Hf2MoWSi8 (C222); GGA-PBE; atomic volume 14.9 Å³/atom